crystal, system, method, remark, band position (harmonic approximation) [1/cm]
"SiO2 (amorphous, surface OH: 4.1 nm⁻²)", "band of the symmetric Si-C stretch of CH3 bonded to Si (mixed with the motion of the slab's own bonds; one mode per cell) at the reacting site after the step O-H* + SiMe3(OEt) → O-SiMe2(OEt)* + CH4, A_cell = 1.5 nm²", r2SCAN+rVV10, "such values missed their lab check in r2SCAN+rVV10; one small patch, and a learned potential made the glass; the product may have lower forms; less sure, as it couples to atoms that were held", 732